Calculated properties

| Compound | Symmetry | Case | Method | Remark | Result |
|---|---|---|---|---|---|
| rhombohedral IGZO | R3m | Mg_{In}, ordered model, q = -1, n_def = 1×10²⁰ cm⁻³, without phonon-carrier scattering | HSE06 (partly with r2SCAN force constants) + T-matrix and Boltzmann transport | the same calculation in r2SCAN missed its lab check on dopants that give free carriers; the defect's scattering is probably a little low; the real, disordered material conducts heat much less well | phonon thermal conductivity parallel to the c-axis at T = 300 K 16.9 W/(m K) |
| 3C-carborundum | - | Mn_{Si}, uncharged, 3 unpaired e⁻ | HSE06 (partly with r2SCAN force constants) + T-matrix and Boltzmann transport | the same calculation in r2SCAN missed its lab check; leaves out scattering by the defect's spin or reorientation; rough, as its electronic state depends on the k-points; rough, as a distortion around the defect is nearly unstable | lattice contribution to the thermal conductivity at 300 K with 1 × 10¹⁷ defects per cm³ 498 W/(m K); κ_L at 300 K with 1 × 10¹⁸ defects/cm³ 419 W/(m K); lattice heat conductivity for 1 × 10¹⁹ defects per cubic centimeter at 300 K 256 W/(m K); k_ph (300 K, defect conc. 1e20 cm⁻³) 85.1 W/(m K); κ_lat(300 K) at a defect concentration of 1×10²¹ cm⁻³ 15.2 W/(m K) |